First-principles data

Q: What does r2SCAN give for Ba4Ti3O10 (space group Fmm2)?
A: The shear modulus is 56.0 GPa, the E is 143 GPa, the Poisson ratio (ν) is 0.27, the crystal density is 5.95 g/cc, the hydrostatic bulk modulus is 102 GPa and the Ranganathan–Ostoja-Starzewski anisotropy index is 1.2.

Task: estimate the r2SCAN result for tetragonal Sr6(BP4O16)(PO4) (space group No. 120).
Answer: shear modulus 36.1 GPa, E 93.1 GPa, Poisson ratio (ν) 0.29, crystal density 3.69 g/cc, hydrostatic bulk modulus 73.8 GPa and Ranganathan–Ostoja-Starzewski anisotropy index 0.10
As measured, Sr6(BP4O16)(PO4) (I-4c2) has a density of 3.691 g/cm³ (tetragonal, powder, X-ray density).

Q: What does r2SCAN give for triclinic Na4Sn4(C2O4)3F6 (space group No. 2)?
A: The shear modulus is 12.5 GPa, the E is 31.6 GPa, the Poisson ratio (ν) is 0.26, the crystal density is 3.55 g/cc, the hydrostatic bulk modulus is 17.3 GPa and the Ranganathan–Ostoja-Starzewski anisotropy index is 3.9.

Q: What does r2SCAN+rVV10 give for tetragonal SrCaBi (space group No. 129)?
A: The shear modulus is 23.7 GPa, the E is 57.0 GPa, the Poisson ratio (ν) is 0.20, the crystal density is 5.26 g/cc, the hydrostatic bulk modulus is 31.9 GPa and the Ranganathan–Ostoja-Starzewski anisotropy index is 0.23.

Task: estimate the r2SCAN result for rhombohedral Cu2Cr3AsS8 (space group No. 166).
Answer: shear modulus 43.4 GPa, E 113 GPa, Poisson ratio (ν) 0.30, crystal density 4.20 g/cc, hydrostatic bulk modulus 93.4 GPa and Ranganathan–Ostoja-Starzewski anisotropy index 0.08

Q: What does r2SCAN give for orthorhombic Pt3In2Bi (space group No. 63)?
A: The shear modulus is 37.4 GPa, the E is 102 GPa, the Poisson ratio (ν) is 0.37, the crystal density is 13.4 g/cc, the hydrostatic bulk modulus is 126 GPa and the Ranganathan–Ostoja-Starzewski anisotropy index is 2.3.

Task: estimate the r2SCAN result for tetragonal VMnIrGa (space group No. 119).
Answer: shear modulus 73.7 GPa, E 193 GPa, Poisson ratio (ν) 0.31, crystal density 11.1 g/cc, hydrostatic bulk modulus 171 GPa and Ranganathan–Ostoja-Starzewski anisotropy index 1.8

Task: estimate the r2SCAN result for Zn2PN3 (space group Cmc21).
Answer: shear modulus 105 GPa, E 266 GPa, Poisson ratio (ν) 0.27, crystal density 5.40 g/cc, hydrostatic bulk modulus 195 GPa and Ranganathan–Ostoja-Starzewski anisotropy index 0.08

Task: estimate the r2SCAN+rVV10 result for orthorhombic BaAu2SnSe4 (space group No. 20).
Answer: shear modulus 13.5 GPa, E 35.7 GPa, Poisson ratio (ν) 0.32, crystal density 7.12 g/cc, hydrostatic bulk modulus 31.0 GPa and Ranganathan–Ostoja-Starzewski anisotropy index 0.71

Task: estimate the r2SCAN result for BaYPd2As2 (space group P-3m1).
Answer: shear modulus 35.9 GPa, E 94.4 GPa, Poisson ratio (ν) 0.31, crystal density 7.08 g/cc, hydrostatic bulk modulus 80.9 GPa and Ranganathan–Ostoja-Starzewski anisotropy index 0.46

Task: estimate the r2SCAN result for trigonal Zr4In2CO (space group No. 164).
Answer: shear modulus 69.5 GPa, E 177 GPa, Poisson ratio (ν) 0.27, crystal density 7.23 g/cc, hydrostatic bulk modulus 131 GPa and Ranganathan–Ostoja-Starzewski anisotropy index 0.16

Task: estimate the r2SCAN result for rhombohedral Ba3YRhO6 (space group No. 167).
Answer: shear modulus 54.5 GPa, E 140 GPa, Poisson ratio (ν) 0.29, crystal density 6.57 g/cc, hydrostatic bulk modulus 109 GPa and Ranganathan–Ostoja-Starzewski anisotropy index 0.25